Hf2NbC3 (P-3m1)
functional: DFT-r2SCAN
out-of-plane (c-axis) ρλ product: 14.92 10⁻¹⁶ Ω m²

SnGe4 (R3m), -1.6% uniaxial strain along [0001]
functional: DFT-PBEsol
V/N: 25 Å3/atom